DFT results

When hexagonal CrCoGe in P6_3/mmc is calculated with time-dependent r2SCAN, the main peak of electron energy loss by TDDFT is 21.7 eV.
When rhombohedral CsAg6Cl12 in R-3 is calculated with time-dependent r2SCAN, the main peak of electron energy loss by TDDFT is 22.2 eV.